DFT results

crystal; space group; system; theory; remark; result
H adatom layer on the Si/Ti-terminated TiSi2(131) slab (Strukturbericht C54, bulk lattice parameters a < b < c); -; A = 1.11 nm²; rev-vdW-DF2; not checked against measurements; "mean formation energy per adsorbate at 0.9 per nm², against H2(g) -0.24 eV; mean formation energy per adsorbate at 2.7 per nm², against H2(g) -0.22 eV; mean formation energy per adsorbate at 5.4 per nm², against H2(g) -0.19 eV; mean formation energy per adsorbate at 8.1 per nm², against H2(g) -0.19 eV; mean formation energy per adsorbate at 10.9 per nm², against H2(g) -0.19 eV; mean formation energy per adsorbate at 13.6 per nm², against H2(g) -0.18 eV"
CoSi2; Fm-3m; free-standing 0.46 nm diameter [110] nanowire, 5 atoms per repeat, as Co2Si3; RPBE on rescaled r2SCAN geometries; functionals differ widely on its moments; N(EF) 0.542 states/(eV atom)